Simulation summary

## α-As2Te3 (space group C2/m), vanadium (V, which isn't a vacancy) on As's site, on the 4i site with 6 Te neighbours at a mean 2.87 Å
hybrid DFT (HSE06) results
distance from the V atom to its nearest neighbour, Te (charge 0): 2.75 Å
displacement of the V atom from the lattice site (charge 0): 0.13 Å
distance from the V atom to its nearest neighbour, Te (charge -1): 2.78 Å
displacement of the V atom from the lattice site (charge -1): 0.13 Å